DFT results

formula, case, theory, remark, "ε(+5/+3) − E_VBM, a-In2O3 [eV]", "ε(+5/+1) − E_VBM, a-In2O3 [eV]", "ε(+3/+1) − E_VBM, a-In2O3 [eV]"
In vacancy with 2 added H atoms near the amorphous HfO2/amorphous In2O3 interface, 3.0 angstroms inside the In2O3 (amorphous) from interface 1, HISS, one site in one model; includes a wider rearrangement of the stack; the same calculation in HSE06 missed its lab check, 1.38, 1.31, 1.23